With HSE06, we obtain for orthorhombic MnCoSi (#62) a magnetic moment of 1.33 Bohr magnetons per atom.
With SevenNet-0 (machine-learned potential), we obtain for monoclinic ordered In$_{0.5}$Ga$_{0.5}$P$_{0.5}$As$_{0.25}$Sb$_{0.25}$ (#5) (superlattice, 1/1 stacking) a compression modulus of 51 GPa.
Calculations on tetragonal La$_2$Lu$_2$Si$_2$O (#139) with PBEsol yield a formation energy from the elements of -1.38 eV atom⁻¹.
Calculations on rhombohedral V$_3$Cr$_3$Au$_2$ (#148) (superlattice, 2/2 stacking) with PBEsol yield a formation energy from the elements of 0.09 eV atom⁻¹.